Calculated properties

Within r2SCAN+rVV10, CrCuRbF₆ (C2) is found to have a magnetization M of 0.00 μB/atom.
cobalt orthotitanate (R3m) was studied in r2SCAN+U+rVV10, where its formation energy equals -2.10 eV atom⁻¹. Experiment gives Co2TiO4 (Fd-3m) a formation enthalpy of -1447 kJ/mol (298 K).